With DFT (r2SCAN), we obtain for tetragonal InLiSiTe4 (I-4) a theoretical density of 4.80 g/cm^3, an energy relative to the most stable decomposition products of 32 meV atom⁻¹ and an atomization energy per atom of 2.99 eV/atom.